DFT results

Q: What does r2SCAN give for Sn on C's site in 4H-SiC (P63mc) (4H polytype, hexagonal (h) C site, neutral)?
A: The Sn–Si distance to the 3 nearest Si neighbors is 2.27 Å, the longitudinal force constant Φ_L(Sn–Si) for the 3 Si atoms nearest to Sn is 18.6 eV/Å², the 4th shortest Sn–Si interatomic distance is 2.29 Å and the k_stretch(Sn–Si) for the 4th nearest Si is 17.2 eV/Å².